compound; symmetry; system; theory; remark; defect formation energy [eV]
Ca₂Ir₄ZnP₃; No. 115; neutral missing Ir atom (site 2 of 3), relative to the pure elements, supercell of 30 atoms; r2SCAN meta-GGA; -; 1.38
Au6Ag2Ge; Cmmm; neutral Ag-on-Au antisite (next to 2 Ag, 7 Au and 2 Ge), 27-atom cell, from the pure elements; r2SCAN meta-GGA; doubtful: the cells may differ in a second way, such as a distortion that only some of them made, so their differences needn't come from the stated change; -0.18